Calculated properties

At the DFT-PBEsol level, Ba2SbVN4 [P4mm] shows a density of states within about 0.2 eV of the Fermi level of 0.261 states/eV per atom.